Computed values

With DD-r2SCAN, we obtain for Fe_i in 4H-SiC (in its lowest form at each charge) (remark: not checked against measurements) an algebraically smallest eigenvalue of Pij, the elastic dipole tensor, in the +1 charge state with EF at the valence-band edge (positive if the crystal expands) of 8.8 eV, an intermediate principal value of the force dipole tensor (elastic dipole, positive for dilation of the crystal) in the +1 charge state, EF at the valence band top of 16.3 eV and a largest elastic dipole eigenvalue at charge +1, Fermi energy at the valence-band maximum (positive if the lattice expands) of 16.3 eV.